ordered AlAs$_{0.5}$P$_{0.5}$ [P3m1], +3% biaxial strain in the (10-10) plane, other dimensions held | PBE+D3 | lowest optical phonon at the zone centre (negative if imaginary) 94.15 cm⁻¹
KNaTa$_2$O$_6$ (potassium sodium tantalum oxide) [P4/mmm] | SevenNet-l3i5 (machine-learned potential) | lowest optical phonon at the zone centre (negative if imaginary) -48.59 cm⁻¹
ordered In$_{0.25}$Ga$_{0.75}$Sb [R3m] | PET-OMAD-S (machine-learned potential) | lowest optical phonon at the zone centre (negative if imaginary) 29.39 cm⁻¹
RhPtPb4 [Cmme] | MACE-MPA-0 (machine-learned potential) | lowest optical phonon at the zone centre (negative if imaginary) 25.45 cm⁻¹